Computed values

Formula  Space group  Case  Theory  Remark  Result
C  Fd-3m  S on C's site next to interstitial H, charge 0, spin 1/2, about Cs symmetry, nucleus: C with 4 C at 1.52 to 1.57 Å, 2.48 Å from the atom with the most spin, mean of 2 alike  r²SCAN on HSE06 geometries  in a test radical the isotropic part was over 25% off the all-electron value  ¹³C Fermi contact term a 63.8 MHz; dipolar ¹³C hyperfine coupling constant T (A∥ = a_iso + 2T) 0.99 MHz
4H-SiC  -  silicon self-interstitial, 4H polytype, charge +1, spin 1/2, about C1 symmetry, nucleus: C with 4 Si at 1.82 to 1.89 Å, 3.71 Å from the atom with the most spin  DD-PBE0 on HSE06 geometries  this charge is never the stable one; probably depends on the cell's size; sensitive to the k-mesh  ¹³C Fermi contact term a 42.4 MHz; dipolar ¹³C hyperfine coupling constant T (A∥ = a_iso + 2T) 0.37 MHz; spin-up minus spin-down electron count in the atom's Voronoi cell 0.011 electrons